Simulation summary

A free-standing (0001) slab, 3.02 nm thick, of MoP (space group P-6m2) (19 atomic layers, both faces Mo-terminated, with 5.5 F atoms/nm² adsorbed in an ordered layer on the top face, 300 K, current along [11-20], by projection on atomic spheres) was studied in DFT-r2SCAN, where its G_layer/G_total (ballistic, layer 18 from the top, P) equals 0.3 % and its G_layer/G_total (ballistic, layer 19 from the top, Mo) equals 10.7 %.

Within DFT-PBEsol, a free-standing 0.73 nm thick (110) film of Ni (space group Fm-3m) (6 atomic layers, 300 K, current along [1-10], by projection on atomic spheres) is found to have a relative contribution of atomic layer 1 from the top to the ballistic conductance of 17.9 %, a relative contribution of atomic layer 2 from the top to the ballistic conductance of 18.5 % and a relative contribution of atomic layer 3 from the top to the ballistic conductance of 13.6 %.

A free-standing (100) slab, 1.22 nm thick, of AlPt (space group P213) (10 atomic layers, both faces Al/Pt-terminated and cut 0.92 Å above the next Al/Pt layer, with 4.2 H atoms/nm² adsorbed in an ordered layer on the top face, 300 K, current along the less conductive in-plane <100> axis, by projection on atomic spheres) was studied in DFT-r2SCAN, where its layer-resolved ballistic conductance fraction (layer 6 from the top, mixed Al–Pt plane) equals 7.9 %, its layer-resolved ballistic conductance fraction (layer 7 from the top, mixed Al–Pt plane) equals 9.0 %, its layer-resolved ballistic conductance fraction (layer 8 from the top, mixed Al–Pt plane) equals 7.9 %, its layer-resolved ballistic conductance fraction (layer 9 from the top, mixed Al–Pt plane) equals 12.2 % and its layer-resolved ballistic conductance fraction (layer 10 from the top, mixed Al–Pt plane) equals 12.1 %.

A free-standing (110) slab, 1.14 nm thick, of TiSi2 (space group Cmcm) (20 atomic layers, both faces Si-terminated and cut 0.40 Å above the next Si layer, 300 K, current along [001], by projection on atomic spheres) was studied in DFT-r2SCAN, where its G_layer/G_total (ballistic, layer 7 from the top, Si) equals 0.9 %, its G_layer/G_total (ballistic, layer 8 from the top, Si) equals 0.6 %, its G_layer/G_total (ballistic, layer 9 from the top, Si) equals 1.1 % and its G_layer/G_total (ballistic, layer 10 from the top, Ti) equals 7.5 %.

A free-standing (110) slab, 1.31 nm thick, of Al3Ru2 (space group I4/mmm) (6 atomic layers, 300 K, current along [1-10], by projection on atomic spheres) was studied in DFT-r2SCAN, where its layer-resolved ballistic conductance fraction (layer 1 from the top, mixed Al–Ru plane) equals 27.4 %, its layer-resolved ballistic conductance fraction (layer 2 from the top, mixed Al–Ru plane) equals 12.1 % and its layer-resolved ballistic conductance fraction (layer 3 from the top, mixed Al–Ru plane) equals 10.4 %.